First-principles data

MoRu2Ni (space group P4/mmm, no. 123), [100] axis strained uniaxially by -0.8% / OFR2 / electronic DOS in a window of about ±0.2 eV centered on the Fermi energy: 0.674 states/eV per atom / ⟨vF⟩: 4.534 10⁵ m/s
Ba2AgPd3Al4 (space group P-4m2, no. 115) / LDA (VWN) / electronic DOS in a window of about ±0.2 eV centered on the Fermi energy: 0.608 states/eV per atom